Computed values

TaNbBi2 (Pc) by DFT-PBE -> ΔHf 0.41 eV/atom
AgAl6 (#12), (1 0 0) slab, 13.0 Å thick film by DFT-PBEsol -> average nearest-neighbor distance 2.747 angstrom, separation of the film's two opposite outermost atomic planes 12.23 angstrom, shortest interatomic distance d_min 2.695 angstrom
wolframite-type ZnWO4, N(O) center (3-fold site), N doping level: 12.5% by DFT-PBEsol -> computed widest gap in the density of states around EF 1.673 eV, computed ε(lowest unoccupied) − ε(highest occupied) 0.216 eV
SnGeSb2Te5 (#8), (0 1 0) slab, 12.2 Å thick film by DFT-PBEsol -> conduction band minimum below the vacuum level 4.04 eV
MgCd3Zn2Te6 (#156), neutral V(Zn) center (site 2 of 2), supercell size: 36 atoms, reference: pure elements by PBE+D3 (remark: doubtful: it includes the strain energy of another functional's geometry) -> formation enthalpy 2.15 eV
vacancy-ordered double perovskite Cs2SnCl6, (1 1 1) slab, 17.9 Å thick film by DFT-r2SCAN -> average nearest-neighbor distance 2.724 angstrom, separation of the film's two opposite outermost atomic planes 14.95 angstrom, shortest interatomic distance d_min 2.446 angstrom
Ti2CN (#166) by WC (remark: doubtful: it includes the strain energy of another functional's geometry) -> ΔHf -1.61 eV/atom
GaAl4P3As2 (#44), (1 0 0) slab, 5.9 Å thick film by revPBE -> conduction band minimum below the vacuum level 4.95 eV